According to hybrid DFT (HSE06), an interstitial hydrogen atom in tetradymite-type Sb$_{2}$Te$_{2}$Se has an E(1+/0) - E$_{VBM}$ of 0.35 eV and an E$_{CBM}$ - E(1+/0) of 0.00 eV.

At the DFT (r2SCAN) level, a (100)-oriented surface of monoclinic Ca$_{2}$TeO$_{5}$ (C2/c) (Ca-terminated, with 2 O beneath, from the bulk band edges) shows an E$_{vac}$ − E$_{CBM}$ of 1.26 eV.

At the DFT (r2SCAN) level, the (210) surface of Al3TiN4 (Pm-3m) (ending in AlN (out of AlTiN2) over Al2N2) shows an E$_{vac}$ − E$_{F}$ of 3.25 eV.

At the hybrid DFT (HSE06) level, the complex formed by a carbon dopant on an oxygen site and an interstitial lithium atom in low quartz (SiO$_{2}$) (remark: the host may rearrange around C_O–Li_i(+3); C_O–Li_i(+3) may not be converged; C_O–Li_i(+1) is lower with its parts further apart) shows an E(3+/1+) - E$_{VBM}$ of 1.22 eV and an E$_{CBM}$ - E(3+/1+) of 6.57 eV.

At the hybrid DFT (HSE06) level, a (130)-oriented surface of orthorhombic Zr$_{3}$WN$_{6}$ (Cmc2$_{1}$) (N-terminated, with Zr and N beneath, from the bulk band edges) shows an E$_{vac}$ − E$_{CBM}$ of 2.97 eV.

According to DFT (r2SCAN), cubic CdZn$_{3}$S$_{4}$ (P$\bar{4}$3m) has an E_above_hull of 18 meV atom⁻¹, an atomisation energy per atom of 3.08 eV per atom and a D$_{calc}$ of 4.33 g/cm^3.

According to r²SCAN with HSE06 band edges, a lanthanum dopant on a strontium site in monoclinic SrCuSbOSe$_{2}$ (P2$_{1}$/m) (under the most favorable growth conditions for the defect) has a formation energy (charge +1, Fermi level at VBM) of -0.29 eV, a formation energy (charge 0, Fermi level at VBM) of 1.56 eV and a formation energy (charge -1, Fermi level at VBM) of 2.73 eV.

At the DFT (r2SCAN) level, a (11$\bar{2}$1)-oriented surface of hexagonal HoNiAl (P$\bar{6}$2m) (terminated by 2 Ni, with 2 Ho beneath) shows an E$_{vac}$ − E$_{F}$ of 3.46 eV.